Computed values

| compound | symmetry | case | theory | remark | highest phonon wavenumber at q = 0 (without LO–TO splitting) [cm-1] |
|---|---|---|---|---|---|
| C16H22O8 | P-1 | external pressure of 1 GPa | rVV10 | doubtful: the cell isn't fully relaxed; without LO-TO splitting | 3090 |